Formula, Symmetry, System, Method, Remark, Result
In₃GaP₄, Amm2, -, GGA-PBEsol, without LO-TO splitting, top zone-centre optical mode 339 cm^-1
SrZrPt₂Bi₂, R3m, ε_biax = +1.5% in the (0001) plane, GGA-PBEsol, -, unit cell dimension a 4.741 Å; cell parameter along the c axis 23.57 Å; ρ 10.72 g cm⁻³; mean NN distance 2.774 Å; minimum distance from Sr to its nearest neighbors 3.062 Å; longest Sr–neighbour distance in the first coordination sphere 3.416 Å
K2SeBr6, Fm-3m, at 3 GPa, HSE06@PBE, -, calculated E_gap 2.12 eV
B2 IrAl, -, -, rev-vdW-DF2, doubtful, D(E) averaged from about 0.2 eV below to about 0.2 eV above E_F 0.269 states/eV per atom